Sc2Ni3Si in P63/mmc by DFT-r2SCAN => interband part of Im ε(ω) at a photon energy of 0.5 eV 82, interband part of Im ε(ω) at a photon energy of 0.75 eV 51, interband part of Im ε(ω) at a photon energy of 1 eV 38, interband part of Im ε(ω) at a photon energy of 1.25 eV 30, interband part of Im ε(ω) at a photon energy of 1.5 eV 27, interband part of Im ε(ω) at a photon energy of 2 eV 20
MgAu₂Al₂ in Pmmn by DFT-r2SCAN => interband part of Im ε(ω) at a photon energy of 3 eV 14, interband part of Im ε(ω) at a photon energy of 5 eV 4.1
V3MoGa2C2 in P3m1 by DFT-r2SCAN => interband part of Im ε(ω) at a photon energy of 3 eV 18, interband part of Im ε(ω) at a photon energy of 5 eV 14
Cu₃AuIn in Imma by DFT-r2SCAN => interband part of Im ε(ω) at a photon energy of 3 eV 8.6, interband part of Im ε(ω) at a photon energy of 5 eV 5.2
ZrPd₂Al₅ in I4/mmm by DFT-r2SCAN => interband part of Im ε(ω) at a photon energy of 3 eV 16, interband part of Im ε(ω) at a photon energy of 5 eV 10
NiPt4Cu in P4/mmm by DFT-r2SCAN => interband part of Im ε(ω) at a photon energy of 0.5 eV 123, interband part of Im ε(ω) at a photon energy of 0.75 eV 74, interband part of Im ε(ω) at a photon energy of 1 eV 50, interband part of Im ε(ω) at a photon energy of 1.25 eV 36, interband part of Im ε(ω) at a photon energy of 1.5 eV 29, interband part of Im ε(ω) at a photon energy of 2 eV 20
GaHf₄S₈ in F4̄3m by DFT-r2SCAN => interband part of Im ε(ω) at a photon energy of 3 eV 5.7, interband part of Im ε(ω) at a photon energy of 5 eV 3.7
rhombohedral Gd₂Fe₁₇ in R3̄m by DFT-r2SCAN => interband part of Im ε(ω) at a photon energy of 0.5 eV 86, interband part of Im ε(ω) at a photon energy of 0.75 eV 53, interband part of Im ε(ω) at a photon energy of 1 eV 35, interband part of Im ε(ω) at a photon energy of 1.25 eV 28, interband part of Im ε(ω) at a photon energy of 1.5 eV 23, interband part of Im ε(ω) at a photon energy of 2 eV 20
Ca2PdAu in Fm-3m by DFT-r2SCAN => interband part of Im ε(ω) at a photon energy of 0.5 eV 11, interband part of Im ε(ω) at a photon energy of 0.75 eV 9.1, interband part of Im ε(ω) at a photon energy of 1 eV 12, interband part of Im ε(ω) at a photon energy of 1.25 eV 18, interband part of Im ε(ω) at a photon energy of 1.5 eV 31, interband part of Im ε(ω) at a photon energy of 2 eV 9.0
SrCo2P2N in I4/mmm by DFT-r2SCAN => interband part of Im ε(ω) at a photon energy of 0.5 eV 23, interband part of Im ε(ω) at a photon energy of 0.75 eV 31, interband part of Im ε(ω) at a photon energy of 1 eV 18, interband part of Im ε(ω) at a photon energy of 1.25 eV 12, interband part of Im ε(ω) at a photon energy of 1.5 eV 7.1, interband part of Im ε(ω) at a photon energy of 2 eV 7.4
Nb₃RhIr₂ in P4/mmm by DFT-r2SCAN => interband part of Im ε(ω) at a photon energy of 3 eV 25, interband part of Im ε(ω) at a photon energy of 5 eV 14
La₂Cu₃AuGe₄ in P4̄m2 by DFT-r2SCAN => interband part of Im ε(ω) at a photon energy of 3 eV 13, interband part of Im ε(ω) at a photon energy of 5 eV 7.4
SrTiRh in P4/nmm by DFT-r2SCAN => interband part of Im ε(ω) at a photon energy of 3 eV 9.1, interband part of Im ε(ω) at a photon energy of 5 eV 8.3
Y6GeTe3S2 in C2/m by r2SCAN+rVV10 => interband part of Im ε(ω) at a photon energy of 0.5 eV 42, interband part of Im ε(ω) at a photon energy of 0.75 eV 15, interband part of Im ε(ω) at a photon energy of 1 eV 5.5, interband part of Im ε(ω) at a photon energy of 1.25 eV 3.6, interband part of Im ε(ω) at a photon energy of 1.5 eV 8.5, interband part of Im ε(ω) at a photon energy of 2 eV 8.2
LaYCu₂As₄ in P4mm by DFT-r2SCAN => interband part of Im ε(ω) at a photon energy of 3 eV 15, interband part of Im ε(ω) at a photon energy of 5 eV 8.1
YNbB₄ in Immm by DFT-r2SCAN => interband part of Im ε(ω) at a photon energy of 3 eV 11, interband part of Im ε(ω) at a photon energy of 5 eV 10